Relaxed structures from a DFT study of one impact of a neutral 25 eV Kr atom on bare Si(100), with buckled dimers (p(2×2)); incident along the normal, aimed at a point 0.1 Å from the highest Si atom, on a line that passes 0.10 Å from Si at the top and 1.82 Å from Si 1.4 Å below the top

They can include metastable forms, forms that only their symmetry keeps from distorting, and reference structures, such as a clean host or a free molecule. Many lattices were held, and may come from another functional. Learned potentials proposed many of the starting structures, and made any amorphous part.

A slab after an impact (32 H and 144 Si atoms), relaxed in r2SCAN with the first 64 atoms held:
176
Lattice="10.8715 10.8715 0 -10.8715 10.8715 0 0 0 25.9" pbc="T T F"
H -1.903 3.509 2
H 3.515 3.532 2.007
H -0.791 4.62 2
H 4.622 4.638 2.007
H -4.622 6.233 2.007
H 0.791 6.251 2
H -3.515 7.339 2.007
H 1.903 7.362 2
H -7.338 8.945 2
H 3.533 8.945 2
H -1.92 8.968 2.007
H 8.951 8.968 2.007
H -6.227 10.056 2
H -0.814 10.074 2.007
H 4.644 10.056 2
H 10.057 10.074 2.007
H -10.057 11.669 2.007
H -4.644 11.687 2
H 0.814 11.669 2.007
H 6.227 11.687 2
H -8.951 12.775 2.007
H -3.533 12.798 2
H 1.92 12.775 2.007
H 7.338 12.798 2
H -1.903 14.381 2
H 3.515 14.404 2.007
H -0.791 15.492 2
H 4.621 15.51 2.007
H -4.622 17.105 2.007
H 0.791 17.123 2
H -3.515 18.211 2.007
H 1.903 18.234 2
Si 0 0 2.928
Si -2.718 2.718 2.928
Si 2.718 2.718 2.928
Si -5.436 5.436 2.928
Si 0 5.436 2.928
Si 5.436 5.436 2.928
Si -8.154 8.154 2.928
Si -2.718 8.154 2.928
Si 2.718 8.154 2.928
Si 8.154 8.154 2.928
Si -5.436 10.872 2.928
Si 0 10.872 2.928
Si 5.436 10.872 2.928
Si -2.718 13.589 2.928
Si 2.718 13.589 2.928
Si 0 16.307 2.928
Si -1.359 1.359 4.287
Si -4.077 4.077 4.287
Si 1.359 4.077 4.287
Si -6.795 6.795 4.287
Si -1.359 6.795 4.287
Si 4.077 6.795 4.287
Si -9.513 9.513 4.287
Si -4.077 9.513 4.287
Si 1.359 9.513 4.287
Si 6.795 9.513 4.287
Si -6.795 12.231 4.287
Si -1.359 12.231 4.287
Si 4.077 12.231 4.287
Si -4.077 14.948 4.287
Si 1.359 14.948 4.287
Si -1.359 17.666 4.287
Si -2.728 5.449 5.62
Si -0.007 8.156 5.619
Si -8.161 10.88 5.618
Si 2.736 10.871 5.644
Si -5.439 13.591 5.619
Si 0.01 13.574 5.639
Si 5.44 13.567 5.644
Si -2.735 16.29 5.59
Si 2.738 16.293 5.639
Si 0.023 19.037 5.591
Si -0.006 2.725 5.657
Si 2.716 5.436 5.657
Si 5.484 8.147 5.703
Si -5.449 8.171 5.651
Si 8.166 10.819 5.704
Si -2.729 10.878 5.651
Si -1.397 14.945 6.925
Si 1.366 17.699 6.927
Si -1.387 4.109 6.986
Si -4.072 6.799 6.978
Si 1.331 6.815 6.987
Si -1.357 9.501 6.977
Si 4.088 9.534 7.034
Si -6.825 9.55 6.992
Si -9.496 12.218 6.989
Si 1.379 12.231 7.001
Si 6.777 12.215 7.034
Si -4.108 12.256 6.993
Si -6.776 14.927 6.99
Si 4.08 14.923 7.002
Si -3.976 17.613 7.067
Si -1.3 20.281 7.067
Si -0.274 16.581 8.147
Si -2.76 2.767 8.339
Si -5.418 5.427 8.316
Si -2.708 8.144 8.338
Si -8.193 8.192 8.333
Si 2.669 8.194 8.338
Si 0.009 10.852 8.316
Si -2.756 13.63 8.334
Si -2.071 18.379 8.312
Si -0.054 5.488 8.35
Si -10.813 10.832 8.355
Si -5.501 10.937 8.353
Si 5.33 10.976 8.435
Si -8.139 13.575 8.352
Si 2.607 13.699 8.38
Si -5.394 16.25 8.355
Si -1.291 1.428 9.552
Si 1.338 4.099 9.602
Si 4.009 6.728 9.553
Si -6.802 6.808 9.579
Si -4.106 9.543 9.579
Si -1.37 12.238 9.578
Si 1.12 15.188 9.553
Si -4.092 4.12 9.763
Si -1.387 6.822 9.8
Si -9.489 9.519 9.822
Si 1.317 9.526 9.762
Si -6.825 12.263 9.827
Si 3.962 12.343 9.843
Si -4.083 14.928 9.822
Si 6.448 9.862 10.23
Si -2.084 18.39 10.658
Si -0.007 2.767 10.931
Si 2.669 5.444 10.929
Si -5.456 8.182 10.903
Si -2.745 10.894 10.902
Si -0.066 13.664 10.887
Si 2.644 16.374 10.887
Si 5.248 7.973 11.033
Si 8.333 11.06 11.03
Si -2.744 5.462 11.185
Si -0.026 8.18 11.184
Si -8.173 10.904 11.243
Si 2.642 10.868 11.178
Si -5.468 13.612 11.244
Si 5.436 13.665 11.177
Si -2.839 16.248 11.347
Si 0.061 19.146 11.346
Si -4.251 6.816 12.427
Si 1.454 6.821 12.446
Si -1.381 9.686 12.426
Si 1.159 12.271 12.396
Si 7.018 12.408 12.448
Si 4.035 15.148 12.396
Si 1.331 1.575 12.479
Si -1.384 3.983 12.45
Si 3.86 4.107 12.479
Si 7.628 8.679 12.49
Si 3.898 9.287 12.453
Si -6.65 9.53 12.453
Si 5.939 10.366 12.537
Si -4.094 12.087 12.453
Si -1.23 14.958 12.501
Si 1.35 17.537 12.501
Si 6.55 6.656 12.649
Si 9.65 9.758 12.644
Si 0.677 4.76 13.14
Si 1.994 14.312 13.149
Si -7.457 7.469 13.195
Si -3.426 8.862 13.17
Si -2.034 12.894 13.194
Si -0.732 0.992 13.348
Si 4.442 6.169 13.348
Si 2.23 3.207 13.936
Si -4.982 10.42 13.888
Si -0.46 11.339 13.857
Si 0.442 15.864 13.925
Si 4.969 16.766 13.858
Si -2.352 2.512 14.048
Si 2.923 7.784 14.052

A slab after an impact (32 H and 144 Si atoms), relaxed in r2SCAN with the first 64 atoms held:
176
Lattice="10.8715 10.8715 0 -10.8715 10.8715 0 0 0 25.9" pbc="T T F"
H -1.903 3.509 2
H 3.515 3.532 2.007
H -0.791 4.62 2
H 4.622 4.638 2.007
H -4.622 6.233 2.007
H 0.791 6.251 2
H -3.515 7.339 2.007
H 1.903 7.362 2
H -7.338 8.945 2
H 3.533 8.945 2
H -1.92 8.968 2.007
H 8.951 8.968 2.007
H -6.227 10.056 2
H -0.814 10.074 2.007
H 4.644 10.056 2
H 10.057 10.074 2.007
H -10.057 11.669 2.007
H -4.644 11.687 2
H 0.814 11.669 2.007
H 6.227 11.687 2
H -8.951 12.775 2.007
H -3.533 12.798 2
H 1.92 12.775 2.007
H 7.338 12.798 2
H -1.903 14.381 2
H 3.515 14.404 2.007
H -0.791 15.492 2
H 4.621 15.51 2.007
H -4.622 17.105 2.007
H 0.791 17.123 2
H -3.515 18.211 2.007
H 1.903 18.234 2
Si 0 0 2.928
Si -2.718 2.718 2.928
Si 2.718 2.718 2.928
Si -5.436 5.436 2.928
Si 0 5.436 2.928
Si 5.436 5.436 2.928
Si -8.154 8.154 2.928
Si -2.718 8.154 2.928
Si 2.718 8.154 2.928
Si 8.154 8.154 2.928
Si -5.436 10.872 2.928
Si 0 10.872 2.928
Si 5.436 10.872 2.928
Si -2.718 13.589 2.928
Si 2.718 13.589 2.928
Si 0 16.307 2.928
Si -1.359 1.359 4.287
Si -4.077 4.077 4.287
Si 1.359 4.077 4.287
Si -6.795 6.795 4.287
Si -1.359 6.795 4.287
Si 4.077 6.795 4.287
Si -9.513 9.513 4.287
Si -4.077 9.513 4.287
Si 1.359 9.513 4.287
Si 6.795 9.513 4.287
Si -6.795 12.231 4.287
Si -1.359 12.231 4.287
Si 4.077 12.231 4.287
Si -4.077 14.948 4.287
Si 1.359 14.948 4.287
Si -1.359 17.666 4.287
Si -2.737 5.449 5.619
Si -0.008 8.168 5.62
Si -8.164 10.874 5.618
Si -5.433 13.595 5.619
Si 0.001 13.575 5.626
Si -2.733 16.285 5.587
Si 2.736 16.302 5.626
Si 0.027 19.034 5.585
Si -0.011 2.723 5.656
Si 2.717 5.442 5.657
Si -5.454 8.169 5.651
Si 5.484 8.152 5.712
Si 8.159 10.819 5.709
Si -2.729 10.885 5.653
Si 2.749 10.867 5.661
Si 5.442 13.558 5.657
Si -1.394 14.942 6.921
Si 1.368 17.697 6.92
Si -1.404 4.099 6.984
Si -4.086 6.791 6.981
Si 1.344 6.838 6.984
Si -6.828 9.548 6.995
Si -1.355 9.515 6.982
Si -9.516 12.199 6.985
Si 1.36 12.231 6.982
Si -4.108 12.261 6.998
Si -6.761 14.946 6.986
Si 4.075 14.941 6.983
Si 4.121 9.544 7.084
Si 6.768 12.193 7.072
Si -3.97 17.614 7.055
Si -1.306 20.271 7.05
Si -0.267 16.574 8.139
Si -0.067 5.505 8.306
Si -2.73 8.163 8.313
Si 0.003 10.874 8.335
Si -8.114 13.548 8.301
Si -2.75 13.634 8.335
Si 2.547 13.755 8.311
Si 5.429 16.301 8.334
Si -2.059 18.365 8.283
Si 2.676 19.056 8.33
Si 2.678 8.214 8.366
Si -5.488 10.923 8.351
Si 8.093 13.632 8.362
Si -5.38 16.275 8.372
Si 0.029 21.683 8.367
Si 5.347 10.98 8.549
Si 1.347 4.081 9.477
Si -1.312 1.416 9.573
Si 4.007 6.737 9.58
Si -6.817 6.82 9.609
Si -4.103 9.54 9.605
Si -1.379 12.257 9.612
Si 1.106 15.201 9.569
Si -1.41 6.843 9.743
Si 3.878 12.426 9.748
Si 1.325 9.545 9.784
Si -6.821 12.253 9.805
Si -4.064 14.945 9.821
Si 6.755 14.98 9.784
Si 1.359 20.364 9.813
Si -2.062 18.373 10.611
Si 0.032 2.801 10.826
Si 2.621 5.391 10.834
Si -5.463 8.188 10.92
Si 6.209 10.258 10.915
Si -2.75 10.902 10.919
Si -0.075 13.685 10.906
Si 2.622 16.388 10.899
Si -2.783 5.52 11.139
Si -0.088 8.213 11.141
Si 2.597 11.016 11.142
Si 5.264 13.727 11.144
Si -8.158 10.863 11.201
Si -5.436 13.588 11.21
Si -2.783 16.247 11.338
Si 0.071 19.074 11.332
Si 8.589 11.344 11.449
Si 4.925 7.68 11.476
Si 7.491 8.824 12.245
Si -1.314 4.076 12.267
Si 1.338 6.73 12.277
Si 1.272 1.504 12.355
Si 3.921 4.157 12.364
Si -4.261 6.839 12.441
Si -1.404 9.695 12.439
Si 4.129 9.777 12.439
Si 1.126 12.326 12.427
Si 3.97 15.198 12.427
Si -6.659 9.525 12.462
Si -4.09 12.091 12.465
Si 6.468 12.21 12.48
Si -1.223 14.954 12.519
Si 1.358 17.523 12.518
Si -4.111 17.556 12.759
Si -1.231 20.388 12.759
Si -3.444 8.879 13.139
Si 1.944 14.361 13.145
Si -7.461 7.475 13.164
Si -2.041 12.898 13.162
Si 3.15 7.811 13.298
Si 8.483 13.128 13.271
Si -0.675 0.737 13.397
Si 4.674 6.102 13.424
Si 0.476 4.935 13.501
Si 2.126 3.294 13.56
Si 6.005 10.298 13.707
Si -5.908 5.911 13.885
Si -5.001 10.433 13.908
Si -0.474 11.346 13.878
Si 0.407 15.897 13.968
